Calculated properties

Q: What does DD-PBE0 on HSE06 geometries give for the (Hf(La)–V(O)) defect complex in A-type lanthanum oxide (charge 0, spin 1/2, on the O site with 4 La at a mean 2.39 Å, about Cs symmetry, nucleus: La with 7 O at 2.36 to 2.70 Å, 3.76 Å from the atom with the most spin) (remark: hardly checked against measurements for such a metal; this charge is never the stable one; the orbital term is left out, and may be large; the isotropic part lacks core polarization)?
A: The isotropic HFCC for lanthanum-139 is 13.9 MHz and the ¹³⁹La dipolar hyperfine term A_dip (A∥ = A_iso + 2A_dip) is 1.88 MHz.

Q: What does r2SCAN on HSE06 geometries give for Hg on Si's site in 4H-SiC in P63mc (4H polytype, charge -1, spin 1/2, on the hexagonal site of Si, about C1 symmetry, nucleus: Si with 4 C at 1.84 to 1.90 Å, 1.84 Å from the atom with the most spin, mean of 2 alike)?
A: The spin density integrated over the atom's Voronoi cell is 0.001 electrons.

Q: What does r2SCAN on HSE06 geometries give for the (C(O)–Liᵢ) defect complex in beta-gallium oxide in No. 12 (charge 0, spin 1/2, on the O site with 4 Ga at a mean 2.01 Å, about C1 symmetry, nucleus: Ga with 3 O at 1.82 to 1.94 Å, 1 C at 1.92 Å and 1 Li at 2.33 Å, 1.92 Å from the atom with the most spin) (remark: this charge is never the stable one; the isotropic part lacks core polarization; in a test radical the isotropic part was over 25% off the all-electron value)?
A: The Fermi contact term for ⁶⁹Ga is -142 MHz and the axial hyperfine coupling constant b of ⁶⁹Ga (with A∥ = a + 2b) is 4.50 MHz.

Task: estimate the BEEF-vdW on rescaled rev-vdW-DF2 geometries result for palladium replacing one tantalum atom 0.6 Å below the nitrogen-terminated (101̄1) face of ε-phase TaN (remark: the same calculation in rev-vdW-DF2 missed its lab check on pure metals; reference state: metastable, as a structure with a displaced host atom lies over 1 eV lower).
Answer: segregation energy E_seg with respect to the same type of site at a depth of 3.7 Å (negative if this site is favoured) -3.58 eV

Q: What does DFT (r2SCAN) give for Teᵢ in zincblende cadmium telluride in No. 216 (overall spin moment 0 μB when the defect charge is +2, 1 μB when it is +1) (remark: the same atoms are lower as another defect; one charge would lose its carrier to a band; from an extrapolated curve; such values missed their lab check)?
A: The E_rel (q = +2, from the q = +1 geometry) is 0.79 eV.

Q: What does r2SCAN on HSE06 geometries give for Moᵢ in wurtzite gallium nitride in No. 186 (charge +1, spin 1/2, about C3v symmetry, nucleus: Ga with 4 N at 1.82 to 2.20 Å and 1 Mo at 2.30 Å, 2.3 Å from the atom with the most spin, mean of 3 alike)?
A: The ⁶⁹Ga quadrupole coupling constant is -80.4 MHz and the spin density integrated over the atom's Voronoi cell is 0.002 electrons.

Q: What does HSE06 ΔSCF on r2SCAN+rVV10 geometries give for a C atom (in C2H6N; bonded to 3 H and N; one of 2 alike) of the adsorbed product of the step Hf(NMe2)4 → Hf(NMe2)3* + NMe2* on bare, unpassivated (1̄11) surface of the monoclinic polymorph of HfO₂ (areal coverage of 0.76 per square nanometer) (remark: not checked against measurements; the product may have lower forms)?
A: The core-level C 1s binding-energy shift relative to C bonded to 3 H and N in gaseous Hf(NMe2)4, a mean over 8 such atoms is -1.07 eV.

Task: estimate the DD-PBE0 on HSE06 geometries result for the (Sn(Ge)–V(Si)) defect complex in zincblende Si₀.₅Ge₀.₅ (an ordered alloy, charge +1, spin 1/2, about Cs symmetry, nucleus: Si with 4 Ge at 2.39 to 2.40 Å, 2.4 Å from the atom with the most spin, mean of 2 alike) (remark: sensitive to the k-mesh; the isotropic part lacks core polarization).
Answer: isotropic part of the ²⁹Si hyperfine tensor -6.16 MHz and anisotropic part b of the silicon-29 hyperfine interaction (where A∥ = a + 2b) -3.92 MHz

Q: What does harmonic transition-state theory on RPBE//rev-vdW-DF2 give for the reaction (CH3)2NNH2* → N(CH3)2* + NH2* on Ir(111) precovered with 1.9 (MeCp) per nm² (1.61 nm² cell) (remark: any barrier to entering the layer is left out; may be too fast, as any rise to the separated fragments isn't counted)?
A: The log10(s_r) at 300 °C, with s_r the reactive sticking coefficient without blocking by the layer is -10.9.

Task: estimate the RPBE result for interstitial O at the C54-TiSi₂(001)/N-terminated TiN(111) coincidence interface (one solute per 1.38 nm² of interface, 7:19 surface-cell match, rotation angle 4.2°, TiN under -3.1% and -3.6% in-plane strain, a shortest, c longest) (remark: not checked against measurements; an idealized interface, with no sites tried inside the TiN).
Answer: segregation energy of the most favorable segregation site, with respect to an interstitial site in bulk TiSi₂ (negative for binding) -2.40 eV

Q: What does HSE06-D3(BJ)//r2SCAN+rVV10 give for the etch step (*Si)(*SiH)2SiH + H2O(g) + NH3(g) → (*Si)(*SiH)2Si(OH) + H2(g) + NH3(g) (H2O replacing H, with NH3 as the proton's relay) on Si(110):H (1 H per top Si) (1.25 nm² surface cell) (remark: not checked against measurements)?
A: The co-adsorption energy of the two reactant molecules (negative if bound) is -0.57 eV, the reaction energy from separated reactants to separated products is -0.48 eV, the reaction energy before product desorption (relative to isolated reactants) is -0.59 eV and the E(both gaseous products desorbed) − E(both adsorbed) is 0.11 eV.

Q: What does PW6B95-D3(BJ)//ωB97X-D3(BJ) give for the reactant complex of the gas-phase ligand exchange Sc(C2H5)2Cl + Zn(C2H5)2 → Sc(C2H5)3 + Zn(C2H5)Cl (singlet) (remark: not checked against measurements)?
A: The ΔH(298 K) relative to separated reactants is -110.6 kJ mol⁻¹.